At the RPBE//rev-vdW-DF2 level, the carbon-depositing step CCN* → CN* + C* on the (0001) face of ruthenium shows an activation energy from the adsorbed reactant of 1.12 eV.
At the RPBE//rev-vdW-DF2 level, the reaction MoCp(CO)2(NO)* → Mo(CO)2(NO)* + (Cp)* on Mo(110) precovered with 4.6 H per nm² (1.75 nm² cell) (remark: DFT didn't follow the whole path) shows an activation energy from the adsorbed reactant of 2.92 eV and an E_TS − E(gas-phase reactant) of -0.50 eV.